Formula & Symmetry & Functional & V/N [Å³/atom] \\
\hline
nickel(III) phosphate (NiPO4) & I4_1md & MACE-MPA-0 (machine-learned potential) & 8.9 \\
MgAl2Ga & I-4m2 & r²SCAN & 17.2 \\
La2Zn3Si & Fmmm & PBEsol & 21.8 \\
Cu4MnNiGe2S8 & Amm2 & PET-OMat-S (machine-learned potential) & 18.7 \\